{"formula": "VNi2O4F", "sg": "C2/c, monoclinic", "xc": "r²SCAN+U", "heat of formation [eV atom⁻¹]": -1.9}
{"formula": "YNb3O6", "sg": "P-62m", "xc": "r²SCAN", "heat of formation [eV atom⁻¹]": -3.0}